r2SCAN-D4//ωB97X-D3(BJ) gives the gas-phase protolysis TiH2CpCl + H2 → TiH3Cp + HCl (remark: the same calculation in ωB97M-V missed its lab check on transition metals' reaction enthalpies) a ΔrH(298 K) of 217.9 kJ/mol.

PW6B95-D3(BJ)//ωB97X-D3(BJ) gives the gas-phase oxidative addition WCp2 + HI → WHCp2I (remark: the same calculation in ωB97M-V missed its lab check on transition metals' reaction enthalpies; strong spin-orbit coupling is left out) a ΔrH(298 K) of -251.6 kJ/mol.